Simulation summary

orthorhombic intermetallic BaIrIn₂ (#63), (100) face, BaIrIn₂ termination above BaIrIn₂ by DFT (r2SCAN) -> displacement of surface barium atoms away from the middle of the slab 0.06 Å, displacement of surface iridium atoms away from the middle of the slab -0.31 Å, displacement of surface indium atoms away from the middle of the slab -0.01 Å
cubic ZrRhSb (zirconium rhodium antimonide) (#216), point defect N_Sb, at the defect's most favorable μ limit by r2SCAN with HSE06 band edges -> defect formation energy with EF halfway between the VBM and CBM 5.72 eV